Calculated properties

scandium niobium silicide (ScNb<sub>2</sub>Si) (P4/mmm)
functional: PBEsol
N(E) within ~0.2 eV of E<sub>F</sub>: 0.815 states/eV per atom
directionally averaged bare plasma frequency: 4.671 eV
in-plane Drude plasma frequency: 5.129 eV
Drude ħω_p (c-axis component): 3.586 eV
(ρλ)_avg over directions: 10.10 10⁻¹⁶ Ω m²
in-plane ρλ product: 8.452 10⁻¹⁶ Ω m²

ScPd5Al4 (P4/mmm)
functional: r²SCAN+rVV10
N(E) within ~0.2 eV of E<sub>F</sub>: 0.394 states/eV per atom